DFT results

Zr12AgAl3 intermetallic (P4/mmm, No. 123) / r²SCAN / elastic stiffness constant C11: 149 GPa / elastic stiffness constant C12: 77.5 GPa / elastic stiffness constant C13: 78.7 GPa / elastic stiffness constant C33: 147 GPa / elastic stiffness constant C44: 60.0 GPa / elastic stiffness constant C66: 61.9 GPa
MoRhPt4 intermetallic (C2/m, No. 12) / r²SCAN / enthalpy of formation: -0.22 eV/atom